{"formula": "InLiGeO4", "sg": "Pnma, orthorhombic", "case": "carriers: electrons", "xc": "DFT-HSE06", "HSE06 electron effective mass along the lightest direction [m_0]": 0.33, "HSE06 electron effective mass along the heaviest direction [m_0]": 0.37, "n-type DOS effective mass md* at the HSE06 level [m_0]": 0.35, "assured electron density-of-states effective mass (HSE06) [m_0]": 0.35, "electron Fermi-surface complexity factor calculated with the HSE06 hybrid functional": 1, "assured HSE06 conduction-band complexity factor": 1}